Crystal & Space group & Method & Absorption cross section per unit volume of a small sphere in water from 400 to 700 nm [μm²/μm³] & Absorption cross section per unit volume of a small sphere in water from 700 to 1350 nm [μm²/μm³] \\
\hline
GaMg$_{4}$ & No. 74 & r2SCAN meta-GGA & 5.2 & 1.7 \\
ZnCu$_{6}$Pd & No. 187 & r2SCAN meta-GGA & 21 & 3.7 \\
Mg$_{2}$CuBaSe$_{4}$ & No. 63 & r2SCAN meta-GGA & 3.1 & 12 \\
InHgCl & No. 139 & r²SCAN+rVV10 & 8.2 & 0.99 \\
ScYS & No. 156 & r2SCAN meta-GGA & 22 & 8.8 \\
Ni$_{2}$KS$_{2}$ & No. 139 & r2SCAN meta-GGA & 21 & 7.2 \\
Ir$_{5}$Ti$_{4}$Hf & No. 123 & r2SCAN meta-GGA & 8.7 & 5.0 \\
Al$_{3}$Mn$_{4}$V & No. 123 & r2SCAN meta-GGA & 14 & 6.2 \\